First-principles data

r²SCAN+D4 run on SbAs3Se6 (P1) finished: magnetic moment = 0.0 Bohr magnetons per atom
r²SCAN run on CoInCrS4 (Imma) finished: magnetic moment = 0.0 Bohr magnetons per atom
HSE06 run on ordered HfSe1.5S1.5 (Pm) finished: calculated smallest direct band-gap energy Eg,dir = 1.29 eV
PBE run on Ba2AuC2 (C2/m) finished: mean atomic volume = 29 A^3/atom
r²SCAN run on Li2LaCuAs2 (P3m1) finished: mean atomic volume = 18 A^3/atom
r²SCAN run on MgZr2N (R-3m) finished: mean atomic volume = 18 A^3/atom
r²SCAN run on Sr3Tm2O6 (R3) finished: mean atomic volume = 16 A^3/atom
r²SCAN+rVV10 run on Cs2AgCuBr6 (I4/mmm) finished: mean atomic volume = 30 A^3/atom
r²SCAN run on cerium disilicide (CeSi2) (I41/amd) finished: charge-current spin polarization Pj (majority spin positive) = -35 %
r²SCAN+U run on rubidium ferrite (RbFeO2) (R-3c) finished: magnetic moment = 0.0 Bohr magnetons per atom
r²SCAN+rVV10 run on KMn4Sb3 (P4/mmm) finished: magnetic moment = 0.0 Bohr magnetons per atom
DD-RSH-CAM run on beryllium dichloride (BeCl2) (I-43m) finished: calculated VBM–CBM gap = 10.6 eV
r²SCAN run on Lu2HfO4S (Cmc21) finished: magnetic moment = 0.0 Bohr magnetons per atom
G0W0@r²SCAN run on n = 3 Ruddlesden–Popper Sr4Ti3O10 finished: calculated direct–fundamental quasiparticle gap difference (G₀W₀, electron–hole interaction neglected) = 0.43 eV
r²SCAN+U run on MnMo2O8 (P-1) finished: crystallographic density Dx = 5.08 g/cm3
r²SCAN run on Eu2HfO5 (Imm2) finished: ΔEf = -3.4 eV/atom
r²SCAN+rVV10 run on NiSBr (Pmmn) finished: ΔEf = -0.4 eV/atom
r²SCAN run on Li4GdHg4 (I4/mmm) finished: maximum local moment m_max = 7.36 μB, magnetisation μ0M = 0.51 T, Fermi-level spin polarization magnitude = 6 %, energy advantage of parallel spin alignment over the best alternative arrangement = 2393 meV per magnetic atom
r²SCAN+U run on LiNiInF6 (P321) (remark: the magnetic order is undecided) finished: maximum local moment m_max = 1.75 μB, magnetisation μ0M = 0.07 T, energy advantage of parallel spin alignment over the best alternative arrangement = 0.0 meV per magnetic atom
PBE run on Gd2Ir3Ga (R-3m) finished: ΔEf = -0.8 eV/atom
r²SCAN+U run on SrLa3MgNiO8 (Cm) finished: ΔEf = -3.1 eV/atom
PBEsol run on TmMg3 (P63/mmc) finished: f-electron excitation energy to the unoccupied bands in the Hubbard-I approximation = 4.9 eV
r²SCAN run on K9Pb (P4/nmm) finished: magnetic moment = 0.0 Bohr magnetons per atom
r²SCAN run on cubic cobalt zirconium hexafluoride finished: magnetic moment = 0.0 Bohr magnetons per atom